DFT results

Task: estimate the r2SCAN+rVV10 result for GeAsP (C2).
Answer: energy of the nonpolar reference structure relative to the polar phase 421 meV/atom

Task: estimate the DFT-r2SCAN result for CuGa2AsSe2 (Cmc21).
Answer: energy of the nonpolar reference structure relative to the polar phase 244 meV/atom

Task: estimate the DFT-r2SCAN result for 6H-SiC.
Answer: energy of the nonpolar reference structure relative to the polar phase 483 meV/atom

Task: estimate the r2SCAN+rVV10 result for wurtzite-stannite Ag2HgSnS4.
Answer: energy of the nonpolar reference structure relative to the polar phase 119 meV/atom

Q: What does r2SCAN+rVV10 give for wurtzite InAs (P63mc)?
A: The energy of the nonpolar reference structure relative to the polar phase is 255 meV/atom.

Task: estimate the r2SCAN+rVV10 result for Ba3Sb4 (Fdd2).
Answer: energy of the nonpolar reference structure relative to the polar phase 110 meV/atom

Task: estimate the r2SCAN+rVV10 result for barium tin phosphide (BaSn2P2) (P42mc).
Answer: energy of the nonpolar reference structure relative to the polar phase 111 meV/atom

Q: What does DFT-r2SCAN give for silver bismuth chromium oxide (AgBiCr4O14) (I4)?
A: The energy of the nonpolar reference structure relative to the polar phase is 514 meV/atom.

Task: estimate the DFT-r2SCAN result for lanthanum copper scandium selenide (La2CuScSe5) (Cmc21).
Answer: energy of the nonpolar reference structure relative to the polar phase 64.1 meV/atom

Task: estimate the DFT-r2SCAN result for rhodium vanadium oxide (RhVO4) (I41md).
Answer: energy of the nonpolar reference structure relative to the polar phase 380 meV/atom

Task: estimate the DFT-r2SCAN result for RhSi3P3 (P21).
Answer: energy of the nonpolar reference structure relative to the polar phase 388 meV/atom

Task: estimate the r2SCAN+U result for CoAsO4 (I41md).
Answer: energy of the nonpolar reference structure relative to the polar phase 552 meV/atom

Q: What does DFT-r2SCAN give for TaN (I41md)?
A: The energy of the nonpolar reference structure relative to the polar phase is 472 meV/atom.

Task: estimate the DFT-r2SCAN result for bismuth oxide (Bi2O3) (P63mc).
Answer: energy of the nonpolar reference structure relative to the polar phase 231 meV/atom

Q: What does r2SCAN+rVV10 give for Sr2ScInTe5 (Cmc21)?
A: The energy of the nonpolar reference structure relative to the polar phase is 132 meV/atom.

Q: What does DFT-r2SCAN give for ordered FeAs0.5P1.5 (Pm)?
A: The energy of the nonpolar reference structure relative to the polar phase is 580 meV/atom.

Task: estimate the r2SCAN+rVV10 result for ordered CdTe0.2Se0.8 (P3m1).
Answer: energy of the nonpolar reference structure relative to the polar phase 99.0 meV/atom

Task: estimate the r2SCAN+rVV10 result for Cs2Se3 (Cmc21).
Answer: energy of the nonpolar reference structure relative to the polar phase 123 meV/atom

Task: estimate the DFT-r2SCAN result for Ag5VO4F2 (Amm2).
Answer: energy of the nonpolar reference structure relative to the polar phase 415 meV/atom

Q: What does r2SCAN+rVV10 give for HgCd2Te3 (Cmc21)?
A: The energy of the nonpolar reference structure relative to the polar phase is 145 meV/atom.

Task: estimate the DFT-r2SCAN result for copper phosphide (Cu3P11) (Cm).
Answer: energy of the nonpolar reference structure relative to the polar phase 141 meV/atom

Task: estimate the r2SCAN+rVV10 result for indium sulfide (In2S5) (Cc).
Answer: energy of the nonpolar reference structure relative to the polar phase 122 meV/atom

Task: estimate the r2SCAN+rVV10 result for gallium rhodium oxide (GaRhO3) (Cmc21).
Answer: energy of the nonpolar reference structure relative to the polar phase 409 meV/atom

Q: What does r2SCAN+rVV10 give for Ba2ZnTeS5 (Cmc21)?
A: The energy of the nonpolar reference structure relative to the polar phase is 90.4 meV/atom.